Simulation summary

1. W3MoSe8 (P-6m2): rVV10 calculated smallest direct gap 1.143 eV
2. ordered SnGe0.5Si1.5N4 (No. 6): PBE0@PBE calculated smallest direct gap 3.864 eV
3. BiSb3Te6, ultrathin sheet: DFT (LDA) calculated smallest direct gap 0.876 eV
4. Sn2OF2 (No. 12), under uniaxial strain of -1.5% in the [001] direction: rev-vdW-DF2 calculated smallest direct gap 2.584 eV